{"compound": "La3CoWO6S3", "space_group": "P63/m", "method": "r²SCAN", "shear modulus [GPa]": 58.2, "Young's modulus E [GPa]": 149, "Poisson's coefficient ν": 0.28, "ρ [g cm⁻³]": 6.69, "incompressibility K [GPa]": 115, "A^U": 0.11}
{"compound": "CsBaSb", "space_group": "P63/mmc, No. 194", "method": "r2SCAN+rVV10", "occupation n_5p per Sb atom": 4.9, "DOS-weighted average of E − E_VBM over occupied Sb 5p states [eV]": -1.25}
{"compound": "MgFe2I8", "space_group": "C2/m, No. 12", "method": "r2SCAN+U+rVV10 shifted to the HSE06 gap", "theoretical excess of the optical onset over the energy gap [eV]": 0.02, "photon energy hν at the 10 per micron onset of direct absorption [eV]": 2.26, "optical absorption coefficient for vertical transitions at a wavelength of 589 nm [per μm]": 0.00, "ideal PCE at 0.5 μm absorber thickness (direct transitions only) [%]": 19.5}
{"compound": "β-ruthenium tetraphosphide", "method": "r²SCAN", "shear modulus [GPa]": 116, "Young's modulus E [GPa]": 280, "Poisson's coefficient ν": 0.20, "ρ [g cm⁻³]": 4.79, "incompressibility K [GPa]": 157, "A^U": 0.42, "experimental value": "density = 4.84 g/cm³ (h (triclinic), 298 K, X-ray density)"}
{"compound": "CsRhTeO6", "space_group": "P312", "method": "r²SCAN", "splitting between the top valence band and the next same-spin band [eV]": 0.31}
{"compound": "Ca2Pd3AuGa4", "space_group": "P-4m2, No. 115", "method": "r²SCAN", "volume-normalized absorption cross section of a small nanosphere in water (400–700 nm) [μm²/μm³]": 35, "volume-normalized absorption cross section of a small nanosphere in water (700–1350 nm) [μm²/μm³]": 3.2}
{"compound": "LaAuSi2", "space_group": "Cmcm, No. 63", "method": "r²SCAN", "density of states at the Fermi energy including spin-orbit interaction [per eV per atom]": 0.31}
{"compound": "C5H4CdN2O5", "space_group": "P21/c", "method": "r2SCAN+rVV10 shifted to the HSE06 gap", "photon energy hν at the 1 per micron onset of direct absorption [eV]": 4.27, "theoretical excess of the optical onset over the energy gap [eV]": 0.14, "photon energy hν at the 10 per micron onset of direct absorption [eV]": 4.37, "optical absorption coefficient for vertical transitions at a wavelength of 589 nm [per μm]": 0.00, "ideal PCE at 0.5 μm absorber thickness (direct transitions only) [%]": 0.0}
{"compound": "NaPa2UO8", "space_group": "F222, No. 22", "method": "r²SCAN", "magnetic moment at the U site [μ_B]": 0.88}
{"compound": "Sr2Ag5Zn12", "space_group": "R-3m, No. 166", "method": "r²SCAN", "imaginary part of the interband dielectric function at 0.5 eV": 160, "imaginary part of the interband dielectric function at 0.75 eV": 85, "imaginary part of the interband dielectric function at 1 eV": 56, "imaginary part of the interband dielectric function at 1.25 eV": 36, "imaginary part of the interband dielectric function at 1.5 eV": 20, "imaginary part of the interband dielectric function at 2 eV": 12}
{"compound": "Ca2In3Sn", "space_group": "Pmm2, No. 25", "method": "r²SCAN", "enthalpy of formation [eV atom⁻¹]": -0.5}
{"compound": "Pd5AgGa3", "space_group": "P63/mcm", "method": "r²SCAN", "energy width ΔE of the hyperbolic window [eV]": 0.00, "average imaginary part of the interband relative permittivity (800–2500 nm)": 39}